MnCoP [P-62m], (0001) biaxial strain, ε∥ = +2.4%, ε⊥ = 0 by DFT-PBE → mean distance to the nearest neighbour 2.320 Å, shortest distance from Mn to its first shell of neighbours 2.426 Å, longest distance from Mn to its first shell of neighbours 2.735 Å
Ni3CuAl4 [R-3m], (0001) biaxial strain, ε∥ = +2%, ε⊥ = 0 by DFT-PBEsol → mean distance to the nearest neighbour 2.475 Å, shortest distance from Cu to its first shell of neighbours 2.539 Å, longest distance from Cu to its first shell of neighbours 2.554 Å